Simulation summary

- FeCu4In (space group F-43m, No. 216): LDA (remark: not the ground state) volume 12.6 Å³ per atom
- AlBP2 (space group Pmn21): LDA computed minimum vertical band gap 0.591 eV
- RbTaF6 (space group Fm-3m), +3% uniaxial strain along [111], other dimensions held: r2SCAN εs 3.5
- cubic perovskite BaFeO3, +2.4% (111) biaxial strain, out-of-plane dimension fixed: HSE06 N(E) within ~0.2 eV of EF 0.099 states/eV per atom, DOS spin polarization near EF 99.85 %, maximum local spin moment 3.791 μB, E(ε) − E(0) 15.92 meV atom⁻¹, mean biaxial stress (tension positive) 8.179 GPa
- HfSnTe4 (space group C2/m): rVV10 frequency of the lowest Γ-point optical mode (negative values denote imaginary frequencies) 31.20 cm-1
- InAsO4 (space group I41/amd): LDA harmonic mean of the directional hole effective masses 2.861 m_0
- Rb3Li2I5 (space group Immm): r2SCAN (remark: doubtful: the cell's symmetry or starting geometry may have kept it from a lower structure) volume 38.8 Å³ per atom
- Nb3CrRu4 (space group Im-3m, No. 229): PET-OMat-S (machine-learned potential) compression modulus 209 GPa
- ScMnCo4 (space group F-43m, No. 216), constrained to the YMnCo4 lattice: HSE06 N(E) within ~0.2 eV of EF 0.351 states/eV per atom, DOS spin polarization near EF 5.45 %, maximum local spin moment 4.233 μB
- ordered Hg0.5Zn0.5Se0.75Te0.25 (space group Cm, No. 8), +2.4% equibiaxial strain in (001): Stillinger-Weber (force field) (remark: without LO-TO splitting) highest optical phonon frequency at Γ 298 cm-1
- BeZn4SSe4 (space group R3m, No. 160): r2SCAN formation energy per atom -0.87 eV per atom
- ordered CsBa0.25Sr0.75Bi (space group I-42m, No. 121), +0.8% equibiaxial strain in (001): HSE06 volume 52.5 Å³ per atom
- ZnZrO3 (space group R3c): PBEsol (remark: doubtful) harmonic mean of the directional hole effective masses 2.855 m_0
- HfWO5 (space group Amm2, No. 38): r2SCAN (remark: doubtful: the gap is so narrow that the bands may be inverted) effective mass of electrons 0.31 m_0
- Heusler Co2MnGa, uniaxially strained by +4.5% along [111]: MS-PBEl volume 11.7 Å³ per atom
- Sn5SSe3Te (space group R3m), +1.5% uniaxial strain along [0001]: HISS computed minimum vertical band gap 0.480 eV, E(ε) − E(0) 0.357 meV atom⁻¹, tension-positive uniaxial stress 0.288 GPa